Simulation summary

[GGA-PBEsol] Ni7 V1 (space group P-6m2) (remark: without LO-TO splitting): highest optical phonon frequency at Γ = 307 cm-1
[PET-OMat-S (machine-learned potential)] Ru4PtNi (space group P3m1) (remark: without LO-TO splitting): highest optical phonon frequency at Γ = 273 cm-1